## CrCu2O4Sc (space group P2/m, monoclinic), with the lattice vectors of Cu2CrGaO4
AM05 results
largest atomic spin magnetic moment: 2.617 Bohr magnetons